When the etch step (*N)2(*NH)SiF + HF(g) + H2O(g) → (*N)2SiF2 + *NH2 + H2O(g) (HF breaking the Si-N back bond (to *NH), with H2O as the proton's relay) on a-Si<sub>3</sub>N<sub>4</sub> with 4.3 NH<sub>2</sub>/nm² and 4.3 NH/nm² (at the Si that starts bonded to F at 1.61, N at 1.70, N at 1.78 and N at 1.82 Å, whose 1.70 Å bond breaks, 1.16 nm² cell) is calculated with r2SCAN+rVV10 (remark: its edge-sharing tetrahedra may be unusually reactive; one patch of a glass that a learned potential made; one site of one small amorphous model; the surface is metastable, as it has a lower form), the highest occupied orbital energy ε<sub>HOMO</sub> of the slab relative to E<sub>vac</sub> (post-step, any volatile product removed) is -5.22 eV, the lowest unoccupied eigenvalue of the reacted slab, referenced to the vacuum level, with no gas-phase products present is -1.50 eV and the Δμ<sub>⊥</sub> per cell (outward positive, post-step minus pre-step surface, any gas product gone) is -0.37 e Å.

We ran one-shot HSE06 on r2SCAN+rVV10 orbitals and geometries on a substrate-free (10-11) slab of 6 cation planes cut from hexagonal La<sub>2</sub>O<sub>3</sub> (space group P-3m1) (indexed on a 3.9 × 3.9 × 6.1 Å cell, 2×1 cell, with 3 H2O taken up on each face per 55 Å² cell) (remark: not checked against measurements; sensitive to the arrangement of H; the k-mesh can miss a band edge) and found that its E<sub>ea</sub> relative to the bulk conduction-band edge (mean of both sides) is 0.61 eV.

When the Bi<sub>Y</sub> defect in bixbyite yttrium(III) oxide (charge -1, spin 1/2, on the Y site with 6 O at a mean 2.28 Å, about C3 symmetry, nucleus: Y with 6 O at 2.24 to 2.34 Å, 3.74 Å from the atom with the most spin, mean of 3 alike) is calculated with hybrid DFT (HSE06) (remark: this charge is never the stable one; the isotropic part lacks core polarization), the ⁸⁹Y hyperfine A-tensor eigenvalue of smallest magnitude is -0.07 MHz, the ⁸⁹Y hyperfine A-tensor eigenvalue of second-largest magnitude is -0.24 MHz and the largest-magnitude principal value of the ⁸⁹Y hyperfine tensor is -1.96 MHz.

When vacancy-mediated migration of vanadium in hafnium metal (#194) (on Hf's site, paired with a vacancy of Hf) is calculated with optB86b-vdW on r2SCAN geometries (remark: not checked against measurements), the activation energy for migration within the (001) plane is 0.76 eV, the upper bound on the barrier to 3D long-range migration, E<sub>m</sub> is 0.79 eV, the highest saddle-point energy for solute jumps, relative to the most stable solute–vacancy pair is 0.76 eV and the vacancy–solute binding energy, positive for attraction is 0.06 eV.